{"compound": "W2Si3Ge", "space_group": "Amm2", "system": "(010) surface, 9.1 Å slab", "method": "DFT-LDA", "remark": "doubtful: it includes the strain energy of another functional's geometry", "surface energy [J/m²]": 2.43}
{"compound": "diamond-cubic Ge", "system": "(001) surface, film thickness: 9.9 Å, termination: H", "method": "optB88-vdW", "remark": "doubtful: it includes the strain energy of another functional's geometry", "surface energy relative to the bulk and H2 molecules [J/m²]": 0.593}
{"compound": "Janus SnSSe", "system": "nanosheet, 5L", "method": "RPBE+D3", "remark": "doubtful: the run may have ended in a false, metastable or unconverged electronic or spin state", "electron affinity [eV]": 5.01}
{"compound": "PbSeO3", "space_group": "P21/m", "system": "sheet, 2 layers", "method": "DFT-LDA", "remark": "doubtful", "mean electron mass [electron masses]": 0.66}